Computed values

crystal  space group  case  theory  remark  result
AlNi<sub>3</sub>  Pm-3m  N interstitial defect (N<sub>i</sub>), NH<sub>3</sub> and H<sub>2</sub> partial pressures of 1 bar each, compound formation neglected  r²SCAN+rVV10 on rescaled r²SCAN geometries  not checked against measurements; run without spin, though r2SCAN would give the crystal moments  log₁₀ solubility of N (N/host atomic ratio) at 100 °C -3.6
AlTa<sub>2</sub>C  P6<sub>3</sub>/mmc  N interstitial defect (N<sub>i</sub>), 1 bar N<sub>2</sub> atmosphere, in the absence of compound formation  r²SCAN+rVV10 on rescaled r²SCAN geometries  not checked against measurements; beyond the dilute limit, so only a formal value  log₁₀ solubility of N (N/host atomic ratio) at 100 °C 18.2; log₁₀ solubility of N (N/host atomic ratio) at 400 °C 7.7; log₁₀ solubility of N (N/host atomic ratio) at 800 °C 3.0
Os  P6<sub>3</sub>/mmc  N interstitial defect (N<sub>i</sub>), 1 bar N<sub>2</sub> atmosphere, in the absence of compound formation  PBEsol on rescaled r²SCAN geometries  the same calculation in r2SCAN missed its lab check on heats of solution  log₁₀ solubility of N (N/host atomic ratio) at 100 °C -46.4; log₁₀ solubility of N (N/host atomic ratio) at 400 °C -27.8; log₁₀ solubility of N (N/host atomic ratio) at 800 °C -19.1
AlV<sub>2</sub>C  P6<sub>3</sub>/mmc  N interstitial defect (N<sub>i</sub>), NH<sub>3</sub> and H<sub>2</sub> partial pressures of 1 bar each, compound formation neglected  r2SCAN meta-GGA  not checked against measurements; beyond the dilute limit, so only a formal value  log₁₀ solubility of N (N/host atomic ratio) at 100 °C 2.1; log₁₀ solubility of N (N/host atomic ratio) at 400 °C 1.4; log₁₀ solubility of N (N/host atomic ratio) at 800 °C 1.3